DFT results

InBP2 (space group R3m) by GGA-PBEsol -> E_f 0.14 eV/atom
Cl1 Li1 O2 (space group #63), under 3 GPa pressure by r2SCAN+D3(BJ) -> theoretical E_gap 2.82 eV
As3 Ga2 In1 (space group #44) by r²SCAN -> volume 24.5 Å3/atom
F6 Mo1 Sr1 (space group #87), -1% uniaxial deformation along [110] by MACE-MPA-0 (machine-learned potential) -> volume 21.9 Å3/atom